Computed values

amorphous InGaZnO4 (cooled at 270 K/ps), O atom (bonded to 1 In and 2 Ga; 3.43 Å from the defect) at an O vacancy (charge 0; the missing O was bonded to 1 In and 2 Ga; nearest metals Ga at 1.7 Å, In at 2.0 Å, Ga at 2.1 Å, Ga at 3.0 Å and Zn at 3.3 Å) | HSE06 on r²SCAN geometries (remark: such values missed their lab check; a learned potential made the glass) | quadrupole coupling C_Q of ¹⁷O: 4.86 MHz